Simulation summary

- CdZn7S7Se in P3m1: HSE unit cell dimension a 3.884 angstrom, c-axis lattice parameter 25.66 angstrom